First-principles data

Calculations on an H atom (neighbours Ga at 2.02 Å (which has 4 O); nearest O at 1.88 and 2.27 Å) with the most spin in its sphere at interstitial H (charge 0; as H on metal; nearest metals Ga at 2.0 Å, Ga at 2.4 Å, Ga at 2.9 Å, Ga at 3.0 Å and Ga at 3.0 Å) in a-Ga-Zn-O (cation ratio Ga:Zn = 5:1) with HSE06 on r²SCAN geometries (remark: a learned potential made the glass; this form is never the stable one in HSE06) yield a one-third of the trace of the ¹H hyperfine tensor of 1147 MHz, a smallest-magnitude principal value of the ¹H hyperfine tensor of 1139 MHz, a ¹H HFCC (intermediate-magnitude principal component) of 1147 MHz and a largest-magnitude eigenvalue of the ¹H hyperfine matrix of 1155 MHz.
With DFT (r2SCAN), we obtain for TiN [Fm-3m] (in compression along [111], other stresses relaxed) a length of the most stretched Ti–N bond at 10% compressive strain of 2.090 Å, a length of the most stretched Ti–N bond at 12% compressive strain of 2.088 Å, a length of the most stretched Ti–N bond at 14% compressive strain of 2.088 Å, a length of the most stretched Ti–N bond at 16% compressive strain of 2.089 Å, a length of the most stretched Ti–N bond at 18% compressive strain of 2.092 Å and a length of the most stretched Ti–N bond at 19.3% compressive strain of 2.096 Å.
Calculations on the 180° domain wall on the (31-40) plane in wurtzite LiI (kinked IDB*, kink spacing 3½ cells, migrating by kink motion, -3% biaxial strain perpendicular to the polar axis) with LDA on r²SCAN+rVV10 geometries (remark: not checked against measurements) yield a domain wall energy per unit area of 43.5 mJ/m² and an Ea for one-step motion of the whole domain wall, per unit area of 24.6 mJ/m².
Calculations on the Ti_{Hf}–F_{O} complex in polar orthorhombic HfO₂ [Pca2₁, no. 29] (charge-state-specific ground-state geometry) with DD-r²SCAN (remark: the supercell may bias an open shell's anisotropy; not checked against measurements) yield a rate of change of the formation energy with equibiaxial tensile strain in (001), charge -1, Fermi level at the top of the valence band of -28 meV/% and a slope of defect formation energy vs. tensile strain, uniaxial stress along [100], charge -1, Fermi level at the valence band edge of 15 meV/%.
With ωB97M(2)//PBE0-D3(BJ), we obtain for the gas-phase reaction V(OMe)4 → V(OMe)3 + OMe (remark: not checked against measurements) a bond-breaking enthalpy at 298 K of 358.1 kJ mol⁻¹.
With RPBE + defect scattering theory, we obtain for off-center O on Ti's site in TiSi2 [Cmcm] (remark: not checked against measurements) a Δρ0,avg/c in the dilute limit of 124 μΩ cm per at.%.
With a collision-limit estimate on CCSD(T)//PBE0-D3(BJ), we obtain for the gas-phase reaction AlMe2(NEtMe) → AlMe2 + NEtMe (remark: not checked against measurements) a log₁₀ of the upper-bound high-pressure-limit rate coefficient in s⁻¹ at 200 °C of -24.7, a log₁₀ of the upper-bound high-pressure-limit rate coefficient in s⁻¹ at 300 °C of -17.0 and a log₁₀ of the upper-bound high-pressure-limit rate coefficient in s⁻¹ at 400 °C of -11.6.
With r²SCAN+rVV10, we obtain for GaN:Zn,Hf (25 and 25 cat%, respectively), layered hexagonal structure with the layers fixed flat (stress-free, Ga₂₄Zn₁₂Hf₁₂N₄₈ SQS supercell, one configuration) (remark: not checked against measurements) an energy relative to the wurtzite phase of 191.7 meV per formula unit.
With RPBE, we obtain for S substituting for Ni at the (111) twin boundary in MnP-type NiSi (one solute atom per 1.14 nm²) (remark: not checked against measurements) an E_seg at the most stable segregation site, relative to a substitutional site in bulk NiSi (negative if bound) of -1.45 eV.
Calculations on a freestanding ZrO₂ membrane with (011) faces and 8 cation layers, derived from the monoclinic P21/c polymorph (ε∥ = +3% (biaxial), no surface passivation) with r²SCAN+rVV10 (remark: not checked against measurements) yield a CN_eff (cation layer 1 from the surface, two-face average) of 4.9, a CN_eff (cation layer 2 from the surface, two-face average) of 6.3, a CN_eff (cation layer 3 from the surface, two-face average) of 6.5 and a CN_eff (cation layer 4 from the surface, two-face average) of 6.6.
Calculations on transfer of CH₂CHCHCH₂ from adsorbed Ir(CH₂CHCHCH₂) to the Ir(211) surface, leaving an Ir adatom with RPBE//rev-vdW-DF2 (remark: the barrier may be too low, as DFT didn't follow the whole path; the saddle is mainly another motion than the bond's breaking) yield a reaction barrier measured from the adsorbed reactant of 1.03 eV.
Calculations on Zn on Si's site in alpha-quartz SiO2 [P3221] (net spin 0 μB at charge 0 and 1 μB at charge -1) with DFT (r2SCAN) (remark: the spin is unsure; this method missed its lab check) yield an acceptor ionization energy (0/-1) of 0.78 eV and a (0/-1) thermodynamic transition level below the conduction band edge of 5.83 eV.
Calculations on a Ga atom (bonded to 5 O at 1.84 to 2.09 Å) in amorphous oxide with a metal composition of In:Ga:Zn = 1:3:2 (pristine structure from quench run 7) with HSE06 on r²SCAN geometries (remark: such values missed their lab check; a learned potential made the glass; the sign means little, as η is near 1) yield a C_Q (e²qQ/h) of ⁷¹Ga of 17.1 MHz.
With HSE06 on r²SCAN geometries, we obtain for an O atom (bonded to 2 Ga and 1 Zn; to 3 Ga and 1 Zn without the defect; 3.04 Å from the defect) at interstitial H (charge +1; as a hydroxyl; nearest metals Ga at 2.3 Å, Zn at 2.4 Å, Ga at 2.5 Å, Zn at 2.7 Å and Ga at 2.9 Å) in amorphous oxide with a metal composition of In:Ga:Zn = 1:2:1 (remark: such values missed their lab check; a learned potential made the glass) a ¹⁷O quadrupole coupling C_Q (eQV_zz/h) of 2.85 MHz.
With r²SCAN-D4//ωB97X-D3(BJ), we obtain for the gas-phase dissociative electron attachment e⁻ + Si(CH2SiMe3)(OMe)3 → Si(CH2SiMe3)(OMe)2⁻ + OCH3 (remark: not checked against measurements) a thermochemical reaction threshold ΔE(0 K) of 3.77 eV.
With rev-vdW-DF2, we obtain for Si3H8 adsorbed on Si-terminated TaSi2(10-12) (remark: this method missed its lab check; some starts fell apart, so it may be short-lived) an adsorption energy, with more negative values meaning stronger binding of -1.15 eV and an E_form using SiH₄ gas and H₂ gas as references of -0.99 eV.
With ωB97M-V//r²SCAN+rVV10, we obtain for the reaction Mo(CO)6 → MoC6O6(NH2)* (in which the surface's Si-N bond parts, with what it took from the surface in brackets) at a full inhibitor layer of 1,2,4-triazole (bound by triazole + NH2* → C2H2N3* + NH3; 3.4 per nm²), less one molecule per cell, on a-Si₃N₄ with 4.3 NH₂/nm² and 4.3 NH/nm² (A = 1.16 nm² per cell) (remark: not checked against measurements; its edge-sharing tetrahedra may be unusually reactive; one patch of a glass that a learned potential made; the slab has a lower form) an ETS relative to the separated reactants of 1.46 eV, an activation barrier relative to the adsorbed state of 2.25 eV, a ΔE‡ shift of the TS level by the inhibitor (inhibited − uninhibited, best site on each) of 0.29 eV and a reaction energy from the separated reactants to the adsorbed products of -0.23 eV.
With ωB97X-D3(BJ), we obtain for gaseous CMe (name: methylcarbon) a ZPE of 0.968 eV, a minimum harmonic frequency ω_min of 518 cm-1 and a maximum harmonic wavenumber ν̃_max of 3069 cm-1.
With RPBE//rev-vdW-DF2, we obtain for CH₂ surface species on a NiSi₂(111) slab with silicon termination (remark: the same calculation in rev-vdW-DF2 missed its lab check) an E_form using CH₄ gas and H₂ gas as references of 1.46 eV.
Calculations on the gas-phase reaction GeF4(NH3) → GeF4 + NH3 with a collision-limit estimate on ωB97M(2)//PBE0-D3(BJ) (remark: not checked against measurements) yield a log₁₀ of the upper-bound high-pressure-limit rate coefficient in s⁻¹ at 200 °C of 9.6, a log₁₀ of the upper-bound high-pressure-limit rate coefficient in s⁻¹ at 300 °C of 10.9 and a log₁₀ of the upper-bound high-pressure-limit rate coefficient in s⁻¹ at 400 °C of 11.8.
With binary-encounter-Bethe (BEB) theory on Hartree-Fock orbitals with an ωB97M-V threshold, we obtain for gaseous GaCl3(thf) (name: trichloro(tetrahydrofuran)gallium) (remark: not checked against measurements) a maximum total electron-impact ionization cross section of 22.0 Å² and a peak position of the electron-impact ionization cross section of 78 eV.
With LAK on r²SCAN geometries, we obtain for interstitial H (charge 0; as H on metal; nearest metals Zn at 1.8 Å, Zn at 2.4 Å, Ga at 2.7 Å, Ga at 2.8 Å and In at 3.3 Å) in amorphous oxide with a metal composition of In:Ga:Zn = 1:3:6 (remark: not checked against measurements; a learned potential made the glass; the structure isn't a minimum in HSE06; this form is never the stable one in HSE06) a standard deviation σ of the entire In, Ga and H hyperfine pattern in ESR of 18.6 mT, an rms width of the whole ESR spectrum from In, Ga and H hyperfine coupling with the dominant nucleus omitted of 1.7 mT and an unpaired-spin participation ratio relative to the cell size (about 150 atoms) of 0.031.
Calculations on an O atom (neighbours Zn at 1.97 Å (which has 4 O), In at 2.05 Å (4 O), In at 2.06 Å (5 O); 2.92 Å from the defect) at an O vacancy holding one H (charge 0; as H on metal; the missing O was bonded to 2 In and 1 Zn; nearest metals Zn at 1.8 Å, In at 2.1 Å, In at 2.3 Å, In at 3.4 Å and Zn at 3.4 Å) in amorphous oxide with a metal composition of In:Ga:Zn = 2:1:3 with LAK on r²SCAN geometries (remark: a learned potential made the glass; it may ionize in a larger cell; this form is never the stable one in HSE06) yield an integrated s spin density within the atom's PAW sphere of 0.005 electrons and a p component of the local spin magnetization in the PAW sphere of 0.067 electrons.
Calculations on the reaction SiHCl3(g) + H* → SiHCl2* + HCl(g) (exchange with a surface group; the two bonds swap partners) at a surface Si atom on H-covered Si(001)-2×1 (2.36 nm² cell) with transition-state theory on HSE06-D3(BJ)//r²SCAN+rVV10 (remark: not checked against measurements) yield a lg(r/s⁻¹) per free surface site, gas → TS, 1 Torr, 400 °C of -9.2, a lg(r/s⁻¹) per free surface site, gas → TS, 1 Torr, 600 °C of -6.5, a lg(r/s⁻¹) per free surface site, gas → TS, 1 Torr, 800 °C of -4.8, a lg(r/s⁻¹) per free surface site, gas → TS, 1 Torr, 1000 °C of -3.6, a log10 of the surface reaction rate constant in s⁻¹, starting from the adsorbed state, at 400 °C of -1.2 and a log10 of the surface reaction rate constant in s⁻¹, starting from the adsorbed state, at 600 °C of 2.0.
With scalar-relativistic r²SCAN, we obtain for the P–Fe pair (neutral atoms, isolated) (state: lowest found, energy reference: free atoms) (remark: not checked against measurements) a V(r = 0.2 Å) of 7478.2 eV, a V(r = 0.25 Å) of 4764.0 eV, a V(r = 0.3 Å) of 3114.3 eV, a V(r = 0.35 Å) of 2111.0 eV, a V(r = 0.4 Å) of 1479.6 eV and a V(r = 0.45 Å) of 1063.2 eV.
Calculations on formation of the H⁺ fragment ion from gaseous CHF₂CHF⁺ by neutral loss of CHF₂CF (parent molecule: 1,2,2-trifluoroethyl radical) with ωB97M-V//ωB97X-D3(BJ) (remark: not checked against measurements) yield a fragmentation energy at 0 K of 8.28 eV.
With rev-vdW-DF2//r²SCAN+rVV10, we obtain for the reaction Ti(HCOO)* + HCOOH(g) → Ti(HCOO)2* + H* (on O) at a top Ti atom (originally bonded to 5 O) on adsorbate-free rutile-type TiO₂(110) (surface area of 1.15 nm² per cell) (remark: not checked against measurements; a state may be metastable; sensitive to the slab's thickness) a ΔE of ligand uptake of -0.63 eV.
Calculations on Hf₀.₅Zr₀.₅O₂ (polar orthorhombic, No. 29) doped with In and Ta on 3.12% and 3.12% of the cation sites respectively (stress-free, Hf₁₅Zr₁₅InTaO₆₄ SQS supercell, one configuration) with DFT (r2SCAN) yield an average clamped static dielectric constant of 23.8, a static k value along the long a-axis at fixed strain of 20.7, a low-frequency dielectric constant along [010], clamped cell of 26.0 and a static dielectric constant along the polar c axis at fixed strain of 24.8.
Calculations on B at the Σ5 (210)[001] symmetric tilt grain boundary in bcc Mo (one solute atom per 0.89 nm²) with DFT (r2SCAN) (remark: not checked against measurements) yield a ΔEFS, interstitial solute from bulk Mo to the cleaved surface, solute not relocated after cleavage (negative if bound) of -2.95 eV.
Calculations on a C atom (bonded to N and 3 C; C-N 1.50 Å, C-C 1.52 to 1.53 Å) of intact adsorbed W(NtBu)2(NMe2)2 on clean α-Al₂O₃(0001) (at a coverage of 0.73/nm²) with HSE06 ΔSCF on r²SCAN+rVV10 geometries (remark: its lab check passed, but had no case like this) yield a C 1s BE (vs. E_vac of the adsorbate-free surface, one-point calibration to experiment) of 291.40 eV.
Calculations on one triplet O2 molecule in amorphous Si₃₆N₂₂C₂₈H₅₄ (SiCN:H, [H] = 39 at.%) (site of lowest insertion energy in one supercell, nearest atom of the unperturbed glass 2.89 Å from its center, tightest contact O–H 2.73 Å) with PBE0-D3(BJ) on r²SCAN+rVV10 geometries (remark: not checked against measurements; the glass is a bond-switching model; the search can miss sites where the gas takes an electron or reacts) yield a binding energy of the dissolved species in the host (free gas as zero, negative if bound) of -0.23 eV.
With B2GP-PLYP-D3(BJ)//ωB97X-D3(BJ), we obtain for the gas-phase dissociation WF5(SMe) → WF4(SMe) + F (remark: not checked against measurements) a bond dissociation energy D_0 of 4.21 eV.